Simulation summary

We ran r2SCAN meta-GGA on an O atom (bonded to 1 In, 2 Ga and 1 Zn; 2.83 Å from the defect) at an O vacancy with one H 3.6 Å away (charge -1; as H on metal; the missing O was bonded to 2 In and 1 Ga; the metals nearest to the vacant site are Zn at 1.5 Å, In at 1.9 Å, Zn at 2.1 Å, Zn at 2.6 Å and Ga at 3.0 Å) in InGaZnO4 quenched into the amorphous state at 270 K ps⁻¹ (remark: not checked against measurements; a learned potential made the glass; metals trap two of the electrons, and in HSE06 such forms are almost never as stable as charge +1; includes a lasting rearrangement of the glass; without the cell's charged background, about 0.2 eV higher per unit of positive charge; with the core hole its sign may differ) and found that its initial-state O 1s binding-energy shift (relative to its element's mean in the defect-free film) is 0.60 eV and its initial-state O 1s binding-energy shift (relative to the same atom without the defect) is -0.07 eV.
When an O atom (bonded to 4 In; 3.37 Å from the defect) at an O vacancy with one H 3.2 Å away (charge -1; as H on metal; the missing O was bonded to 1 In, 1 Ga and 1 Zn; the metals nearest to the vacant site are In at 1.7 Å, In at 2.0 Å, In at 2.3 Å, Zn at 2.3 Å and Zn at 3.7 Å) in amorphous indium gallium zinc oxide with an atomic ratio of In:Ga:Zn = 5:1:6 is calculated with r2SCAN meta-GGA (remark: not checked against measurements; a learned potential made the glass; the structure isn't a minimum in HSE06; metals trap two of the electrons, and in HSE06 such forms are almost never as stable as charge +1; without the cell's charged background, about 0.2 eV higher per unit of positive charge; with the core hole its sign may differ), the initial-state O 1s binding-energy shift (relative to its element's mean in the defect-free film) is 0.28 eV and the initial-state O 1s binding-energy shift (relative to the same atom without the defect) is 0.02 eV.